Calculated properties

Compound, Theory, Remark, Common logarithm of the high-pressure limiting rate coefficient in cm³ molecule⁻¹ s⁻¹ at 100 °C, Common logarithm of the high-pressure limiting rate coefficient in cm³ molecule⁻¹ s⁻¹ at 200 °C, Common logarithm of the high-pressure limiting rate coefficient in cm³ molecule⁻¹ s⁻¹ at 300 °C, Common logarithm of the high-pressure limiting rate coefficient in cm³ molecule⁻¹ s⁻¹ at 400 °C
silyl-transfer reaction RuOF4 + SiHCl3 → RuO(SiCl3)F3 + HF in the gas phase, transition-state theory with Eckart tunneling on PBE0-D3(BJ)//ωB97X-D3(BJ), not checked against measurements, -32.2, -28.6, -26.2, -24.4
the gas-phase ligand exchange Ni(CH2CHCH2)2 + SiCl(CH3)3 → Ni(CH2CHCH2)Cl + Si(CH2CHCH2)(CH3)3, transition-state theory with Eckart tunneling on PW6B95-D3(BJ)//ωB97X-D3(BJ), not checked against measurements, -30.9, -27.5, -25.4, -23.8
protonolysis reaction Sn(CH3)2F2(g) + HF(g) → Sn(CH3)F3(g) + CH4(g), transition-state theory with Eckart tunneling on PW6B95-D3(BJ)//ωB97X-D3(BJ), the same calculation in ωB97M-V missed its lab check on rates, -26.7, -23.8, -21.9, -20.6
the gas-phase protolysis BCl3 + (CH3)3CNH2 → BCl2NHC(CH3)3 + HCl, transition-state theory with Eckart tunneling on PW6B95-D3(BJ)//ωB97X-D3(BJ), the same calculation in ωB97M-V missed its lab check on rates, -16.0, -15.7, -15.6, -15.4
protonolysis reaction Ga(C2H5)3(g) + PH3(g) → Ga(C2H5)2(PH2)(g) + C2H6(g), transition-state theory with Eckart tunneling on ωB97M-V//ωB97X-D3(BJ), this method missed its lab check on rates, -28.4, -25.4, -23.3, -21.8
protonolysis reaction SiHCl3(g) + CH3SH(g) → SiCl3SCH3(g) + H2(g), transition-state theory with Eckart tunneling on ωB97M-V//ωB97X-D3(BJ), this method missed its lab check on rates, -39.8, -34.5, -31.0, -28.5
protonolysis reaction Al(C2H5)I2(g) + HI(g) → AlI3(g) + C2H6(g), transition-state theory with Eckart tunneling on ωB97M-V//ωB97X-D3(BJ), this method missed its lab check on rates, -17.3, -16.6, -16.1, -15.7
homogeneous gas reaction in which BBr(CH3)2 and Al(CH3)3 swap ligands to yield B(CH3)3 and Al(CH3)2Br, transition-state theory with Eckart tunneling on CCSD(T)//ωB97X-D3(BJ), "not checked against measurements; overstated, as the saddle lies below the reactants; its basis overbinds saddles with such heavy atoms, so the barrier is probably too low", -13.4, -13.7, -13.9, -14.0
gas-phase protolysis Nb(N(CH3)2)5 + H2O2 → Nb(N(CH3)2)4(OOH) + HN(CH3)2, transition-state theory with Eckart tunneling on PBE0-D3(BJ)//ωB97X-D3(BJ), "the same calculation in ωB97M-V missed its lab check on rates; part of the path wasn't followed, so the barrier may be higher; overstated, as the saddle lies below the reactants", -11.8, -12.5, -12.9, -13.2
gas-phase reaction of Ta((CH3)3CN)(N(CH3)2)3 with SiH4 to form the addition product Ta((CH3)3CNH)(N(CH3)2)3(SiH3), transition-state theory with Eckart tunneling on r2SCAN-D4//ωB97X-D3(BJ), not checked against measurements; may be far slower at low pressure, -26.5, -23.8, -21.9, -20.6
gas-phase protolysis Pt(MeCp)(CH3)2(NH2) + NH3 → Pt(MeCp)(CH3)(NH2)2 + CH4, transition-state theory with Eckart tunneling on PW6B95-D3(BJ)//ωB97X-D3(BJ), the same calculation in ωB97M-V missed its lab check on rates, -39.1, -33.9, -30.4, -27.9
protonolysis reaction TiF4(g) + PH3(g) → Ti(PH2)F3(g) + HF(g), transition-state theory with Eckart tunneling on PW6B95-D3(BJ)//ωB97X-D3(BJ), the same calculation in ωB97M-V missed its lab check on rates, -35.5, -30.7, -27.5, -25.3